Computed values

Ta6NbW2 (space group C2/m)
functional: r2SCAN meta-GGA
CIELAB lightness: 76
a* (CIELAB colour): 1
yellowness (b*): 1
C* (CIELAB color): 1

Ni2Ga (space group P-3m1)
functional: r2SCAN meta-GGA
CIELAB lightness: 79
a* (CIELAB colour): 1
yellowness (b*): 10
C* (CIELAB color): 10

Sr2RhPd3Sb4 (space group P-4m2)
functional: r2SCAN meta-GGA
CIELAB lightness: 74
a* (CIELAB colour): 6
yellowness (b*): 19
C* (CIELAB color): 20

Y5Ru4Zn (space group P4/mmm)
functional: r2SCAN meta-GGA
CIELAB lightness: 73
a* (CIELAB colour): 1
yellowness (b*): 9
C* (CIELAB color): 9

Y6CuZn5 (space group Immm)
functional: r2SCAN meta-GGA
CIELAB lightness: 74
a* (CIELAB colour): 1
yellowness (b*): 1
C* (CIELAB color): 1

BaRh2In9 (space group P6/mmm)
functional: r2SCAN meta-GGA
CIELAB lightness: 84
a* (CIELAB colour): -2
yellowness (b*): 4
C* (CIELAB color): 4

Ag3Au3Al2 (space group P-62m)
functional: r2SCAN meta-GGA
CIELAB lightness: 85
a* (CIELAB colour): 0.00
yellowness (b*): -2
C* (CIELAB color): 2

Pd4Cu5As (space group C2/m)
functional: r2SCAN meta-GGA
CIELAB lightness: 82
a* (CIELAB colour): 1
yellowness (b*): 6
C* (CIELAB color): 6